[r2SCAN] Zn substituting for Cu at the Σ5 (310)[001] symmetric tilt grain boundary in θ-CuAl2, substituting for Cu 2.0 Å from the boundary plane, one solute atom per 0.91 nm² (remark: not checked against measurements): bulk-to-segregation-site energy difference for the solute, substitutional in bulk CuAl2 as reference (negative = exothermic segregation) = -0.02 eV